Q: What does PET-OMat-S (machine-learned potential) give for intermetallic Au₃AgIn₂ (P3m1, trigonal)?
A: The ΔE_f is -0.05 eV per atom.

Q: What does PBEsol give for intermetallic Ca₂PtNi₃ (R3̄m, rhombohedral)?
A: The ΔE_f is -0.42 eV per atom.